First-principles data

compound, space group, system, functional, remark, result
HgSnF6, R-3, -, r2SCAN meta-GGA, -, calculated bandgap 3.17 eV
yttrium zirconium carbide (Y₃Zr₅C₇), "Pmmm, #47", -, r2SCAN meta-GGA, -, formation energy from the elements -0.74 eV/atom
actinium thorium nitride (AcThN₂), "R3̄m, #166", (0001) facet, DFT (PBE), -, WF 2.75 eV
defect chalcopyrite HgAl₂Se₄ (100), -, -, r²SCAN+rVV10, -, ionisation energy 6.22 eV
La₂NS (101̄7), "R3̄m, #166", -, r2SCAN meta-GGA, -, WF 2.21 eV
"beryllium-doped GaAs containing 25 mol% AlAs, with a dopant concentration of 10^18.35 cm⁻³, after growth in 10^−1 bar of hydrogen at 850 °C and anion share 1 followed by annealing at 400 °C", -, -, VASP (PBEsol with hybrid band edges), -, log10 p (cm^-3) 18.09; acceptor depth 0.0324 eV; log10(compensating charge concentration [cm^-3]) 17.76; chemical-potential supersaturation -0.586 eV
magnesium hafnium iridium antimonide (MgHfIr₂Sb₂), "P4̄m2, #115", -, r2SCAN meta-GGA, -, total magnetic moment per atom 0.00 μ_B/atom
thorium silicide (Th₃Si₂), "P4/mbm, #127", (201) facet, DFT (PBE), -, WF 3.34 eV
Bi2ScO4Br, P4/mmm, -, HSE06 hybrid DFT, -, calculated minimum direct energy gap 2.92 eV
potassium metathiosilicate, "C2/m, #12", -, "r²SCAN+U ΔSCF, scaled to measurement", -, estimated energy of the first 4f–5d absorption band of Eu²⁺ 2.53 eV
Na₉(N₃)Cl₈, "C2/m, #12", -, r2SCAN meta-GGA, -, EST(h⁺) 0.68 eV; self-trapped hole level depth 1.90 eV
surface of H₃CO–Si(O)(O)–Si–NH₂ dimers at a strain of +0.5%, -, -, "VASP (PBE, half hole)", -, "shift of the oxygen 1s core level 0.57 eV; ΔBE(Si 2p, left atom) 2.72 eV; Si 2p chemical shift for the right-hand atom 0.87 eV"
"Pd(111) at +2% strain, 180 °C", -, -, RPBE harmonic vibrations, -, ν(M–CO) of atop CO 448 cm-1; C–O stretching wavenumber of CO adsorbed at a top site 2053 cm-1
Sr₃PO₄N, "P6₃mc, #186", -, r2SCAN meta-GGA, -, formation energy from the elements -2.58 eV/atom
FeB-type YbCu, -, -, r2SCAN meta-GGA, -, formation energy from the elements -0.23 eV/atom
Σ5(100) twist boundary in copper decorated with boron and yttrium, -, -, DFT (PBE), -, grain boundary energy -0.681 J/m²; mean solute segregation energy -1.45 eV per solute; segregation energy of the most weakly bound segregant -1.27 eV; excess free volume per unit boundary area 1.14 Å
"niobium-doped MoS₂ with a dopant concentration of 10^20.7 cm⁻³, grown at 1100 °C with anion share 0.7 and a hydrogen partial pressure of 10^−2.5 bar", -, -, our DFT code (r²SCAN), "hydrogen from H2 or its compound with the anion, whichever gives it the lower chemical potential", log10 p (cm^-3) 20.70; log10(compensating charge concentration [cm^-3]) 12.74; chemical-potential supersaturation -0.0898 eV
CdGeI₃, "P3̄1m, #162", -, r²SCAN+D4, -, V/N 38.2 Å³/atom
MnGeTe2, P4/mmm, -, r²SCAN+rVV10, -, max. atomic moment 4.40 Bohr magnetons; μ_0M_s 0.00 T; energy change from FM to the most stable non-FM ordering -76 meV per magnetic atom
Cu₄TeI₂ (0001), "P3̄m1, #164", -, r²SCAN+rVV10, -, semilocal ionisation potential IP = E_vac − EV 3.86 eV; electron affinity at the semilocal level 2.98 eV
samarium technetium boride (SmTc₂B₂), "Fddd, #70", -, r2SCAN meta-GGA, -, density ρ 8.10 g/cm3; energy relative to the most stable decomposition products 91 meV per atom; DOS at EF 0.49 per eV per atom
BeAlBO₄, "R3, #146", -, r2SCAN meta-GGA, -, calculated bandgap 6.50 eV
praseodymium zirconium nitride (PrZrN₂), "R3̄m, #166", -, r2SCAN meta-GGA, -, density ρ 7.51 g/cm3; energy relative to the most stable decomposition products -12 meV per atom; DOS at EF 0.25 per eV per atom
potassium hexachloroplumbate, "P3̄1m, #162", -, r²SCAN+rVV10, -, calculated minimum direct energy gap 2.08 eV